Calculated properties

compound; symmetry; system; functional; remark; result; observed
CaB6; Pm-3m; -; r²SCAN; -; formation energy -0.48 eV per atom; formation enthalpy -28.6 kcal/mol, or -0.177 eV/atom (298 K)
ordered Si0.5Ge0.5; Pmma; neutral F_i defect, under +3% of biaxial strain in the (010) plane ({110} on the underlying cubic axes), 32-atom cell, Si-rich; LDA; doubtful: it includes the strain energy of another functional's geometry; energy of formation -2.41 eV; -
CdZrN2; R-3m; (10-10) surface, 3.8 Å film; GGA-PBEsol; -; surface energy per unit area 1.46 J/m2; -
ordered InTe0.5Se0.5; Cm; -; PET-MAD-S 1.6+D3(BJ) (machine-learned potential); -; mean atomic volume 32.4 Å^3/atom; -
ordered Si2.25Ge0.75N4; P1; neutral Va_N defect (site 6 of 16), 28-atom cell; LDA; -; "mean outward NN displacement Δr around the defect -0.084 angstrom; displacement d_max of the most displaced host atom 0.379 angstrom"; -
TaNbCS2; -; sheet; rev-vdW-DF2; -; work function Φ 5.78 eV; -
WTe2; -; Se_Te defect in a sheet, 1 in 24; HSEsol; -; valence band maximum below the vacuum level 5.14 eV; -
CuAu-type NiPt(110) surface; -; 3.8 Å film; EAM (force field); -; surface energy per unit area 2.57 J/m2; -
antiperovskite La3InN; -; neutral Va_In defect, 40-atom cell, from the pure elements; MACE-MPA-0 (machine-learned potential); -; energy of formation 2.53 eV; -
V2Cl2FBr3; -; 2D form; r²SCAN; -; "average nearest-neighbor distance 2.266 angstrom; distance between the outermost atomic planes 3.007 angstrom; lattice constant a 6.410 angstrom; unit-cell parameter b 10.33 angstrom; mean separation ⟨d⟩ between chlorine and its 2 closest neighbors 2.397 angstrom; mean separation ⟨d⟩ between fluorine and its 2 closest neighbors 1.971 angstrom"; -
GaAl4P5; I-4m2; (100) surface, 5.8 Å film; GGA-PBE; -; surface energy per unit area 0.92 J/m2; -
K2HgO2; I4/mmm; (100) surface, 7.8 Å film; LDA; -; theoretical bandgap energy 1.43 eV; -